Calculated properties

α-cristobalite SiO2(101) surface with 4.9 single silanols/nm², etch step (*O)3SiCl + H2O(g) → (*O)2SiCl(OH) + *OH (H2O breaking the Si-O back bond), 1.63 nm² slab model / RPBE//r2SCAN+rVV10 (remark: not checked against measurements) / adsorption energy E_ads before reaction (negative = exothermic): -0.40 eV